DFT results

Calculations on TlScGeF$_6$ (space group #149) with PET-MAD-S 1.6 (machine-learned potential) yield a cell volume per atom of 18.9 Å3/atom. With LDA, we obtain for Cu$_4$RhW (space group #216) a cell volume per atom of 11.9 Å3/atom. Calculations on CuRh$_2$Mg$_3$ (space group #65) with HSEsol yield a cell volume per atom of 14.5 Å3/atom. Calculations on SrGeP (space group #129) with MACE-MPA-0 (machine-learned potential) yield a cell volume per atom of 26.8 Å3/atom.